Simulation summary

crystal	case	functional	remark	ionisation energy I (mean of top and bottom faces) [eV]	electron affinity averaged over both surfaces [eV]	calculated band gap (counting any surface states) [eV]
a free-standing (010) film of 6 cation layers cut from monoclinic (P21/c) ZrO2	with 3 H2O taken up on each face per 27 Å² cell	one-shot HSE06 on r2SCAN+rVV10 orbitals and geometries	not checked against measurements; some molecules are loosely bound and turn easily; sensitive to the arrangement of H; the k-mesh can miss a band edge	6.59	1.12	5.47
a free-standing (100) film of 8 cation layers cut from polar orthorhombic (Pca21) HfO2	polar axis c, bare	one-shot HSE06 on r2SCAN+rVV10 orbitals and geometries	not checked against measurements; the k-mesh can miss a band edge	8.44	2.91	5.53
a free-standing (110) film of 6 cation layers cut from tetragonal (P42/nmc) Hf0.5Zr0.5O2	indexed on a 3.6 × 3.6 × 5.2 Å cell, Hf and Zr in alternate planes, with 2 HCl taken up on each face per 26 Å² cell	one-shot HSE06 on r2SCAN+rVV10 orbitals and geometries	not checked against measurements; it may have no barrier to the lower form; sensitive to the arrangement of H; only metastable; the k-mesh can miss a band edge	8.75	3.59	5.15